ordered AlP0.75Sb0.25 (11-20) surface [#160], slab thickness = 9.9 Å
functional: GGA-PBEsol
ionisation energy: 5.0 eV

ordered In0.25Ga0.75Se [#156], chlorine replacing selenium (Cl(Se)) (site 3 of 4), substitution level 1/16
functional: PBE+D3
remark: doubtful
net spin magnetic moment per cell: 0.000 Bohr magnetons
largest local spin magnetic moment μ_spin: 0.000 Bohr magnetons